| crystal | space group | system | functional | remark | result |
|---|---|---|---|---|---|
| Mg3ZnS2O2 | Cmmm | - | PBEsol+D3 | doubtful: it includes the strain energy of another functional's geometry | energy of mixing from Mg3ZnO4 and Mg3ZnS4 in the Cmmm structure 330.7 meV/atom |
| Pd3AuInSn | P3m1 | neutral Pd vacancy (next to 3 Au, 2 In, 3 Pd and 3 Sn), 36-atom cell, from the pure elements | DFT-r2SCAN | doubtful: it includes the strain energy of another functional's geometry | defect formation energy 0.82 eV |
| TaNi3 | Pmmn | (100) surface, 8.5 Å slab | SevenNet-0 (machine-learned potential) | - | surface energy 1.78 J/m² |
| NiCoPd6 | P4/mmm | - | DFT-PBEsol | - | volume 13.6 Å³ per atom |
| silver indium telluride | R3m | (11-20) surface, 9.2 Å slab | DFT-PBEsol | - | ionization potential 5.04 eV |
| CuZn3 | P63/mmc | - | DFT-PBE | - | volume 13.7 Å³ per atom |
| GeBiSb3Te7 | P3m1 | neutral Sb vacancy defect (site 1 of 3), vs. pure elements, 36 atoms/cell | rev-vdW-DF2 | doubtful | defect formation energy 1.68 eV |
| Ge2Sc2Te5 | P-3m1 | - | rev-vdW-DF2 | - | calculated widest gap near the Fermi level 0.647 eV; calculated gap between filled and empty levels 0.647 eV |
| Cd6Zn4S6TeSe3 | P1 | - | PET-OMAD-S (machine-learned potential) | - | shear modulus (Hill average) 20.73 GPa; Young's modulus (Hill average) 55.70 GPa; highest zone-centre vibration of the computed cell 306.0 cm⁻¹; energy of mixing from Cd3Zn2S3Se2 and Cd3Zn2S3Te2 in the Cm structure 0.633 meV/atom; Poisson's ratio (Hill average) 0.344; longitudinal speed of sound in a polycrystal 4.115 km/s |
| HfTi3O8 | C222 | Nb replacing Ti (site 1 of 2), on 1 of 9 sublattice sites | DFT-r2SCAN | doubtful: it includes the strain energy of another functional's geometry | substitution energy 1.61 eV |
| Ga3PAsSb | P3m1 | (11-20) surface, 4.1 Å slab | DFT-PBEsol | - | mean distance to the nearest neighbour 2.383 Å; distance between the film's outermost nuclei 3.012 Å; shortest distance between two atoms 2.290 Å |
| Ge4SnSiN8 | P1 | - | GLLB-SC | - | mean electron mass 0.22 electron masses |